First-principles data

| Formula | Symmetry | Case | Theory | Remark | Result |
|---|---|---|---|---|---|
| WSi(100) surface | P4/nmm, tetragonal | film 11.0 angstroms in thickness | HISS | - | work function 4.35 eV |
| ThPbI<sub>2</sub>Br<sub>4</sub> | Cc, monoclinic | - | HSE | - | computed band gap 3.63 eV |
| Mo<sub>2</sub>S<sub>2</sub>SeTe | C2/m, monoclinic | - | r²SCAN+D3(BJ) | - | hole mass (harmonic mean over directions) 1.075 m_e |
| Heusler TiFe<sub>2</sub>Al(110) surface | - | film 8.1 angstroms in thickness | TM | doubtful | density of states within about 0.2 eV of the Fermi level 0.785 states/eV per atom; spin polarisation near the Fermi level -43.18 %; largest spin moment on one atom 1.864 μB |
| Cu<sub>2</sub>HgSiS<sub>3</sub>Te | Cm, monoclinic | Sb<sub>Si</sub>, on 1 of 4 sublattice sites | HSE | doubtful: a missing or small moment may come from starting with too little spin, or none | substitution energy 2.33 eV |
| Fe<sub>6</sub>SiGe<sub>2</sub> | P-62m, hexagonal | - | WC | - | formation energy -0.21 eV per atom |
| sanmartinite (zinc tungstate) | - | Sn<sub>W</sub>, on 1 of 4 sublattice sites | GGA-PBEsol | - | net spin moment of the cell 1.99 μB; largest spin moment on one atom 0.366 μB |
| V<sub>2</sub>In | I4/mmm, tetragonal | - | OFR2 | - | computed band gap 0.00 eV |
| GdVO3 | Pnma | (100) surface, 8.4 Å film | GGA-PBEsol | not the ground state | density of states within about 0.2 eV of the Fermi level 0.814 states/eV per atom; spin polarisation near the Fermi level 26.79 %; largest spin moment on one atom 6.890 μB |
| MgZn<sub>6</sub>O<sub>7</sub> | Imm2, orthorhombic | V<sub>O</sub> (q = 0) (site 3 of 4), 28-atom supercell, referenced to the pure elements | HSE | doubtful: it includes the strain energy of another functional's geometry | formation energy 3.97 eV |
| PbGeI<sub>4</sub> | C2/m, monoclinic | nanosheet, layer count 1 | HSE | - | ionization energy 6.61 eV |
| RbVBr3 | - | (10-10) film, about 13 Å thick | HSE | - | largest spin moment on one atom 2.662 μB |
| Sr<sub>2</sub>Ir<sub>3</sub>PtGa<sub>4</sub> | P-4m2, tetragonal | Al<sub>Ga</sub> (site 1 of 3), on 1 of 16 sublattice sites | BEEF-vdW | doubtful: it includes the strain energy of another functional's geometry | substitution energy -0.39 eV |
| FeCuBi<sub>2</sub>O<sub>6</sub> | R3, rhombohedral | V<sub>Cu</sub> (q = 0), 40-atom supercell, referenced to the pure elements | GGA-PBEsol | not the ground state | formation energy 0.96 eV |
| AcSbOSe<sub>2</sub> | P4/nmm, tetragonal | nanosheet, layer count 1 | TASK | - | ionization energy 4.98 eV |
| W<sub>2</sub>Pd<sub>3</sub>Pt<sub>3</sub> | C222, orthorhombic | - | MACE-MPA-0 (machine-learned potential) | - | formation energy -0.16 eV per atom |
| KLaTi<sub>2</sub>O<sub>6</sub> | C2/m, monoclinic | N<sub>O</sub> (4-fold site), on 1 of 18 sublattice sites | GGA-PBEsol | - | substitution energy 5.36 eV |
| VW<sub>8</sub>(100) surface | I4/mmm, tetragonal | film 4.7 angstroms in thickness | HSE | doubtful: it includes the strain energy of another functional's geometry | surface energy 4.40 J/m² |
| SnSb<sub>2</sub>Te<sub>4</sub> | R-3m, rhombohedral | Mn<sub>Sn</sub>, on 1 of 4 sublattice sites | rVV10 | - | substitution energy 0.80 eV |
| Pt<sub>4</sub>NiCu<sub>11</sub> | Fmmm, orthorhombic | Mg<sub>Cu</sub> (site 5 of 5), on 1 of 22 sublattice sites | r²SCAN+SOC | - | density of states within about 0.4 eV of the Fermi level 0.573 states/eV per atom |
| SrCuGe | P6<sub>3</sub>/mmc, hexagonal | V<sub>Ge</sub> (q = 0), 24 atoms per supercell | r²SCAN | - | mean outward shift of the defect site's first shell of neighbours 0.231 Å; largest shift of a host atom 0.231 Å |
| CsCuSe(100) surface | Cmcm, orthorhombic | film 10.9 angstroms in thickness | r²SCAN | - | ionization energy 2.11 eV |
| NiAgCu2 | I4/mmm | (100) surface, 3.7 Å film | TM | doubtful: it includes the strain energy of another functional's geometry | surface energy 1.83 J/m² |
| Zr<sub>2</sub>TiNi<sub>4</sub>Sb<sub>4</sub> | I-42m, tetragonal | Pb<sub>Sb</sub> (site 1 of 2), on 1 of 12 sublattice sites | LDA | doubtful: it includes the strain energy of another functional's geometry | substitution energy 1.41 eV |
| Cd<sub>3</sub>Zn<sub>2</sub>SSe<sub>4</sub>(11-20) surface | R3m, rhombohedral | film 6.2 angstroms in thickness | GGA-PBEsol | - | ionization energy 5.69 eV |
| Bi<sub>2</sub>O<sub>2</sub>Se (bismuth oxyselenide) | I4/mmm, tetragonal | Ru<sub>Bi</sub>, dopant: Ru, 10% | WC | - | net spin moment of the cell 1 μB; largest spin moment on one atom 0.732 μB |
| Cu<sub>7</sub>Sn | Fm-3m, cubic | Cu<sub>Sn</sub> (q = 0), tin-rich, 32 atoms/cell | BLYP | doubtful: it includes the strain energy of another functional's geometry | formation energy -1.79 eV |
| In<sub>2</sub>Ga<sub>3</sub>Al<sub>2</sub>Sb<sub>7</sub> | Imm2, orthorhombic | Al<sub>i</sub> (q = 0), 28-atom supercell, referenced to the pure elements | rev-vdW-DF2 | doubtful: it includes the strain energy of another functional's geometry | formation energy 1.80 eV |
| CrPt6Au | P4/mmm | neutral Cr vacancy, 32-atom cell | r²SCAN+rVV10 | - | density of states within about 0.4 eV of the Fermi level 1.019 states/eV per atom; spin polarisation near the Fermi level 18.98 %; largest spin moment on one atom 2.953 μB |
| Ti<sub>2</sub>Mo<sub>3</sub>(11-20) surface | R-3m, rhombohedral | film 13.2 angstroms in thickness | HSE | doubtful: it includes the strain energy of another functional's geometry | surface energy 2.58 J/m² |
| KSnH | P-1 | In substituting for Sn, 1 in 12 | r²SCAN | - | net spin moment of the cell 1 μB; largest spin moment on one atom 0.018 μB |
| Mo2AsS2 | P21/m | - | SevenNet-l3i5 (machine-learned potential) | - | volume 17.2 Å³ per atom |